Computed values

At the r2SCAN meta-GGA level, Yb3BiN in Pm-3m shows a magnetic moment of 0.00 μB per atom.
At the r2SCAN meta-GGA level, HBO2 in P31 shows a magnetic moment of 0.00 μB per atom.
At the DFT (PBE) level, Li2 Na1 Si1 in F-43m shows a magnetic moment of 0.00 μB per atom.
According to DFT (PBE), B1 Cr1 S3 in R-3c has a magnetic moment of 0.00 μB per atom.
According to r2SCAN meta-GGA, N3 Nb7 Zr5 in P4/mmm has a magnetic moment of 0.00 μB per atom.
According to r2SCAN meta-GGA, V3TcB4 in Pmm2 has a magnetic moment of 0.00 μB per atom.
According to r2SCAN+U+rVV10, Cl6 Co1 Cs1 W1 in P-6m2 has a magnetic moment of 0.00 μB per atom.
According to r2SCAN meta-GGA, potassium hexaiodorhenate in P2_1/c has a magnetic moment of 0.00 μB per atom.
According to r2SCAN meta-GGA, As1 Cs2 Mn2 N1 in P4mm has a magnetic moment of 0.00 μB per atom.
At the r2SCAN meta-GGA level, Al2 Co9 Fe6 Y2 in R-3m shows a magnetic moment of 1.55 μB per atom.
According to HSE06 hybrid DFT, K3Ag3As2 in R-3m has a magnetic moment of 0.00 μB per atom.
At the r2SCAN meta-GGA level, Al1 C3 Ti2 V2 in P3m1 shows a magnetic moment of 0.00 μB per atom.